First-principles data

formula, space group, system, expt., method, remark, result
VAu8, I4/mmm, "(001) slab, 4.0 Å thin film", -, PBEsol+DMFT, not the ground state, calculated band gap Eg 0.0 eV
YbPb3, Pm-3m, "(111) slab, 8.3 Å thin film", "bulk YbPb3 (L1_2, Pm-3m): band gap = 0 eV (a metal, no gap)", hybrid DFT (HSE06), -, calculated band gap Eg 0.0 eV
ordered InSe0.75S0.25, Pm, -, -, PET-MAD-S 1.6+D3(BJ) (machine-learned potential), -, bulk modulus B0 30 GPa
Ti3Cu2Al, P4/mmm, "neutral titanium antisite on the aluminum site, calculated in a cell of 24 atoms", -, DFT (r2SCAN), -, mean outward displacement of first-shell atoms from the defect site 0.001 Å; largest atomic shift in the host crystal 0.029 Å
SrAu2Zn2, P4/nmm, "(100) slab, 9.0 Å thin film", -, GAM, doubtful: it includes the strain energy of another functional's geometry, surface energy per unit area 0.5 J/m2
Zr2Nb2C3, R-3m, "(11-20) surface, 4.8 Å film", -, MACE-MPA-0 (machine-learned potential), -, surface energy per unit area 2.5 J/m2
Ba5Sr2, R-3m, "(11-20) surface, 10.2 Å film", -, r2SCAN+D4, -, calculated band gap Eg 0.0 eV
cubic double perovskite Sr2AlNbO6, -, "substitutional nickel impurity at the niobium site, 1/4 substitution", -, hybrid DFT (HSE06), "doubtful: the moment doesn't fit the electron count, so bands are partly filled on this k-mesh", calculated largest Eg near the Fermi energy 2.163 eV; calculated occupied-unoccupied gap 0.000 eV; total magnetization of the cell 0.500 μB; maximum spin magnetic moment on a single atom 0.087 μB
HfIrCoAl, F-43m, "(110) slab, 6.5 Å thin film", -, PBEsol+DMFT, -, calculated band gap Eg 0.0 eV
Ni3AgAl2, P4/mmm, -, -, DFT-PBEsol, -, bulk modulus B0 166 GPa
Ag3TeS3, P21/m, -, -, optB88-vdW, -, formation enthalpy -0.1 eV atom⁻¹
chalcopyrite CuAlTe2, -, "substitutional iron impurity at the copper site, 1/8 substitution", -, r2SCAN+rVV10, doubtful: it includes the strain energy of another functional's geometry, substitutional energy 1.0 eV
HgSe, Pnma, "2D sheet, 1 layer thick", HgSe (F-43m): ionisation energy = 5.8 eV (photoelectric threshold), rev-vdW-DF2, -, ionization energy 5.2 eV
MnRu2Sb, Fm-3m, "substitutional iron impurity at the manganese site, 1/8 substitution", -, hybrid DFT (HSE06), -, substitutional energy -0.1 eV
TiRuRhZn, P4mm, "neutral titanium antisite on the ruthenium site, calculated in a cell of 32 atoms", -, DFT (r2SCAN), -, density of states within about 0.4 eV of the Fermi energy 0.421 states/eV per atom
Pd18Tl2In25, Cm, middle pair, -, DFT-PBEsol, doubtful: the reference from which the result counts may be unsound, pair association energy (negative favors association) 0.109 eV